Calculated properties

| compound | symmetry | system | theory | remark | result |
|---|---|---|---|---|---|
| Zr3Ge(1 0 0) surface | P4_2/n | outermost layer Zr, subsurface Ge and Zr | r²SCAN | - | surface energy per unit area 1.86 J/m^2 |
| BaCaAg2As2(0001) surface | P-3m1 | outermost layer half a plane of Ba, subsurface As, from the bulk band edges | HSE | The ionisation energy lies outside the usual range, so it may be wrong | conduction band minimum below the vacuum level 0.62 eV |
| cobalt metastannate(11-20) surface | R3c | outermost layer O, subsurface O and O | r2SCAN+U | - | surface energy per unit area 1.66 J/m^2 |
| Au2Be(1 0 3) surface | I4/mmm | outermost layer Au, subsurface Be | r²SCAN | - | vertical relaxation of surface gold (negative towards the centre of the slab) -0.01 Å |
| Ru2Si(2 1 0) surface | Pnma | outermost layer Ru, subsurface Si, Ru and Ru | r²SCAN | - | surface energy per unit area 2.26 J/m^2 |
| molybdenum sulfide selenide | P-3m1 | Se-on-S antisite defect (Se_S), in the growth regime where the defect forms most readily | r2SCAN+rVV10 with HSE06 band edges | - | defect formation energy at the valence band maximum (q = 0) -0.05 eV |
| RbNaZn2P2 | P-3m1 | Mg on Na's site | HSE | further charges may be stable | (0/+) CTL above the VBM 1.59 eV; (0/+) CTL below the CBM 0.02 eV |
| β-Y2Si2O7 | C2/m | Ni on Y's site, in the growth that favours it most | r2SCAN with HSE06 band edges | - | midgap formation energy 0.69 eV |
| CuIn3P2Te2 | P-4m2 | Te on P's site, in the growth that favours it most | r2SCAN+rVV10 with HSE06 band edges | - | midgap formation energy 0.44 eV |
| Ni3Sn4 | C2/m | single yttrium impurity atom | r²SCAN | it replaces Sn | solution enthalpy at the solid solubility limit 0.94 eV; solute relaxation volume 6.2 Å³ per solute atom |
| MAB phase manganese aluminum boride | - | B diffusion via vacancies, path: the easiest that leads in all three directions | r2SCAN on a learned potential's paths | - | activation energy for migration in all three dimensions 3.96 eV |
| D03 Ta3W | Fm-3m | (111) surface, ending in half a plane of Ta over Ta and W | r²SCAN | - | vertical relaxation of surface tantalum (negative towards the centre of the slab) -0.34 Å |